Computed values

With r2SCAN, we obtain for Ag₃Cu₃Sn₂ [P-6m2] (+2.4% uniaxial deformation along [1-100]) a density of states N(E) averaged over approximately E_F ± 0.2 eV of 0.252 states/eV per atom, an elastic strain energy of 2.448 meV/atom and a longitudinal stress in uniaxial tension (+) or compression (−) of 1.865 GPa.
Calculations on InGaNSb [Cm] with r2SCAN yield a density of states N(E) averaged over approximately E_F ± 0.2 eV of 0.222 states/eV per atom.
With revPBE, we obtain for Sr₂PbGeO₆ [P4/mmm] (same cell size and shape as Sr₂PbSnO₆) (remark: doubtful) a density of states N(E) averaged over approximately E_F ± 0.2 eV of 0.168 states/eV per atom.
With BLYP, we obtain for MgCu4Sn [F-43m] (-0.75% uniaxial strain along [110]) (remark: doubtful) a density of states N(E) averaged over approximately E_F ± 0.2 eV of 0.142 states/eV per atom.
Calculations on CoNi2Al3 [P4/mmm] (+2.25% shear strain between [100] and [001]) with PBEsol yield a density of states N(E) averaged over approximately E_F ± 0.2 eV of 0.486 states/eV per atom, an elastic strain energy of 2.551 meV/atom and a shear stress τ of 3.089 GPa.
Calculations on WReSSe3 [P3m1] with r2SCAN+rVV10 yield a density of states N(E) averaged over approximately E_F ± 0.2 eV of 0.395 states/eV per atom, a spin polarization P close to the Fermi level of 70.81 % and a maximum local spin moment of 0.844 μ_B.
Calculations on MoCSi [I4mm] (-1.6% isotropic strain within the (001) plane) with PBE yield a density of states N(E) averaged over approximately E_F ± 0.2 eV of 0.455 states/eV per atom, an average band velocity magnitude at E_F of 4.706 10⁵ m/s, an elastic strain energy of 5.421 meV/atom and an average in-plane stress (tensile positive) of -4.446 GPa.
Calculations on Ca₂NbSnO₆ [P4/mmm] with r2SCAN yield a density of states N(E) averaged over approximately E_F ± 0.2 eV of 0.340 states/eV per atom.
With PBE, we obtain for SrZrNi₄P₄ [C2/m] (6 GPa) a density of states N(E) averaged over approximately E_F ± 0.2 eV of 0.316 states/eV per atom.
Calculations on ordered Si₀.₅Ge₀.₅ [P6₃/mmc] with PW91 yield a density of states N(E) averaged over approximately E_F ± 0.2 eV of 0.356 states/eV per atom.
With PBEsol, we obtain for NbO2 [I41/amd] (+1.5% uniaxial strain along [001]) a density of states N(E) averaged over approximately E_F ± 0.2 eV of 0.251 states/eV per atom, an elastic strain energy of 1.956 meV/atom and a longitudinal stress in uniaxial tension (+) or compression (−) of 3.994 GPa.
Calculations on L12 NbCo₃ with PBE yield a density of states N(E) averaged over approximately E_F ± 0.2 eV of 0.995 states/eV per atom, an average band velocity magnitude at E_F of 2.553 10⁵ m/s, a Hill shear modulus of 135.0 GPa, a Young's modulus (Voigt–Reuss–Hill average) of 341.5 GPa, a stiffness matrix element C11 of 371.9 GPa and a stiffness matrix element C12 of 177.8 GPa.
With GFN1-xTB (tight binding), we obtain for a 2D slab of NbMoS₄ (in-plane uniaxial ε = +1.5%, ⊥ shortest lattice translation, other dimensions kept constant) a density of states N(E) averaged over approximately E_F ± 0.2 eV of 0.854 states/eV per atom, an elastic strain energy of 1.755 meV/atom and a σ_2D (uniaxial, tensile positive) of 1.040 N/m.
With PBE, we obtain for TiMoRuCo [Pmmm] (same cell size and shape as WMoRuCo) a density of states N(E) averaged over approximately E_F ± 0.2 eV of 1.338 states/eV per atom, an average band velocity magnitude at E_F of 3.675 10⁵ m/s and a maximum local spin moment of 0.000 μ_B.
Calculations on As₂IrCoO₆ [P4mm] with r2SCAN yield a density of states N(E) averaged over approximately E_F ± 0.2 eV of 0.272 states/eV per atom, a spin polarization P close to the Fermi level of -18.01 % and a maximum local spin moment of 2.432 μ_B.
With r2SCAN, we obtain for B20 MnSi (uniaxial strain ∥ [111]: +1.6%, transverse dimensions constant) (remark: doubtful: the run may have ended in a false, metastable or unconverged electronic or spin state) a density of states N(E) averaged over approximately E_F ± 0.2 eV of 0.437 states/eV per atom, a spin polarization P close to the Fermi level of 0.25 % and a maximum local spin moment of 2.177 μ_B. As measured, unstrained MnSi (B20, P213) has an ordered moment of 0.4 μB (for Mn, approximate, helical ordered state).
Calculations on KYTiTaO6 [P4mm] with LAK yield a density of states N(E) averaged over approximately E_F ± 0.2 eV of 0.285 states/eV per atom.
With PBEsol, we obtain for Nb₂CN [R-3m] a density of states N(E) averaged over approximately E_F ± 0.2 eV of 0.312 states/eV per atom and an average band velocity magnitude at E_F of 7.239 10⁵ m/s.
With r2SCAN, we obtain for cubic MoC [Fm-3m] (same cell size and shape as NbC) a density of states N(E) averaged over approximately E_F ± 0.2 eV of 0.695 states/eV per atom, an average band velocity magnitude at E_F of 5.501 10⁵ m/s and a maximum local spin moment of 0.000 μ_B.
With PBE, we obtain for AlTiCN [R3m] a density of states N(E) averaged over approximately E_F ± 0.2 eV of 0.066 states/eV per atom.
With PBEsol, we obtain for TaVO₄ [Cmmm] a density of states N(E) averaged over approximately E_F ± 0.2 eV of 0.553 states/eV per atom, a spin polarization P close to the Fermi level of 88.23 % and a maximum local spin moment of 1.672 μ_B.
Calculations on AgCu₂Ti₂ [R3m] with vdW-DF-cx yield a density of states N(E) averaged over approximately E_F ± 0.2 eV of 1.043 states/eV per atom.
With PBE, we obtain for ordered Hf₀.₇₅Zr₀.₂₅N [Imm2] (uniaxial strain ∥ [010]: +2%, transverse dimensions constant) a density of states N(E) averaged over approximately E_F ± 0.2 eV of 0.273 states/eV per atom, an elastic strain energy of 7.567 meV/atom and a longitudinal stress in uniaxial tension (+) or compression (−) of 10.20 GPa.
Calculations on PtAu [P4/mmm] with r2SCAN+rVV10 yield a density of states N(E) averaged over approximately E_F ± 0.2 eV of 0.728 states/eV per atom and an average band velocity magnitude at E_F of 5.342 10⁵ m/s.